Simulation summary

[r2SCAN meta-GGA] BaCaPdSi3 (space group Fmmm): number of 5p electrons per barium atom in filled states = 6.0, occupied Ba 5p band center relative to the Fermi level = -13.19 eV, number of 4d electrons per palladium atom in filled states = 9.5, occupied Pd 4d band center relative to the Fermi level = -3.09 eV, number of 3p electrons per silicon atom in filled states = 3.3, occupied Si 3p band center relative to the Fermi level = -2.75 eV
[r2SCAN meta-GGA] Ti6FeTe2 (space group P-62m): number of 3d electrons per titanium atom in filled states = 3.1, occupied Ti 3d band center relative to the Fermi level = -1.55 eV, number of 3d electrons per iron atom in filled states = 6.8, occupied Fe 3d band center relative to the Fermi level = -2.24 eV, number of 5s electrons per tellurium atom in filled states = 1.6, occupied Te 5s band center relative to the Fermi level = -13.37 eV
[r2SCAN meta-GGA] B6Fe22Sc (space group Fm-3m): number of 3d electrons per scandium atom in filled states = 2.1, occupied Sc 3d band center relative to the Fermi level = -2.61 eV, number of 3d electrons per iron atom in filled states = 6.7, occupied Fe 3d band center relative to the Fermi level = -2.75 eV, number of 2p electrons per boron atom in filled states = 2.9, occupied B 2p band center relative to the Fermi level = -4.31 eV
[r2SCAN meta-GGA] HfSn (space group P213): number of 5d electrons per hafnium atom in filled states = 3.1, occupied Hf 5d band center relative to the Fermi level = -1.69 eV, number of 5s electrons per tin atom in filled states = 1.3, occupied Sn 5s band center relative to the Fermi level = -7.43 eV, number of 5p electrons per tin atom in filled states = 2.8, occupied Sn 5p band center relative to the Fermi level = -2.61 eV
[r2SCAN meta-GGA] EuNiSi2 (space group Cmcm): number of 5d electrons per europium atom in filled states = 2.1, occupied Eu 5d band center relative to the Fermi level = -3.29 eV, number of 4f electrons per europium atom in filled states = 6.7, occupied Eu 4f band center relative to the Fermi level = -0.42 eV, number of 3d electrons per nickel atom in filled states = 8.9, occupied Ni 3d band center relative to the Fermi level = -2.44 eV
[r2SCAN meta-GGA] AgRhSc2 (space group Fm-3m): number of 3d electrons per scandium atom in filled states = 1.8, occupied Sc 3d band center relative to the Fermi level = -2.15 eV, number of 4d electrons per rhodium atom in filled states = 8.5, occupied Rh 4d band center relative to the Fermi level = -2.61 eV, number of 4d electrons per silver atom in filled states = 9.7, occupied Ag 4d band center relative to the Fermi level = -5.71 eV
[r2SCAN meta-GGA] δ-TiH2 (space group Fm-3m): number of 3d electrons per titanium atom in filled states = 3.0, occupied Ti 3d band center relative to the Fermi level = -2.84 eV, number of 1s electrons per hydrogen atom in filled states = 1.2, occupied H 1s band center relative to the Fermi level = -6.54 eV
[r2SCAN meta-GGA] Ga3Ir2La (space group Cmcm): number of 4s electrons per gallium atom in filled states = 1.0, occupied Ga 4s band center relative to the Fermi level = -7.33 eV, number of 4p electrons per gallium atom in filled states = 2.1, occupied Ga 4p band center relative to the Fermi level = -3.76 eV